Sr3Fe2RhO9 (P-3m1)
functional: r²SCAN+U
mean spins with what they induce (Fe): 4.4 μB
mean spins with what they induce (Rh): 2.8 μB

cubic MoSI (F-43m)
functional: r²SCAN
nearest neighbours (Mo–S): 2.35 Å
nearest neighbours (Mo–I): 2.97 Å

tetragonal Cs$_{2}$PaO$_{4}$ (I4/mmm)
functional: r²SCAN
volume: 21.4 Å³/atom

monoclinic SrLaMnTiO$_{6}$ (Pc)
functional: r²SCAN+U
hole mass (along b): 0.57 m_e
hole mass (along a): 0.62 m_e

K2NaCo2F7 (C2)
functional: r²SCAN+U
computed least direct gap: 3.91 eV

orthorhombic LaAg$_{2}$Zn$_{10}$ (Fmmm)
functional: r²SCAN
colour CIELAB (L*): 88
colour CIELAB (a*): -3
colour CIELAB (b*): 3
colour CIELAB (C*): 5

tetragonal CaYIn$_{6}$ (P4/mmm)
functional: r²SCAN
volume: 25.0 Å³/atom

triclinic C$_{12}$H$_{13}$CdCl$_{2}$N$_{5}$ (P-1)
functional: r²SCAN+rVV10
hole mass (at 20° from b): 8.3 m_e
hole mass (at 18° from a): 15 m_e

orthorhombic Sr$_{3}$Ga$_{2}$Si$_{3}$ (Cmcm)
functional: r²SCAN
electrons per atom (filled shells, Ga 4s): 1.2
band centre from the Fermi level (filled shells, Ga 4s): -7.21 eV
electrons per atom (filled shells, Ga 4p): 2.7
band centre from the Fermi level (filled shells, Ga 4p): -2.91 eV
electrons per atom (filled shells, Si 3p): 3.3
band centre from the Fermi level (filled shells, Si 3p): -2.88 eV

LiCeO2 (P21/c)
functional: r²SCAN+U
elastic constant (C46): 3.6 GPa

half-Heusler TmNiBi
functional: r²SCAN
electron density of states mass: 2.8 m_e
effective density of conduction states at 300 K: 1.2e+20 per cm³
distance to the next conduction band: 1.59 eV
hole mass: 0.25 m_e
hole density of states mass: 0.78 m_e
effective density of valence states at 300 K: 1.7e+19 per cm³

orthorhombic Sr$_{3}$Al$_{2}$SnSi (Imm2)
functional: r²SCAN
volume: 29.9 Å³/atom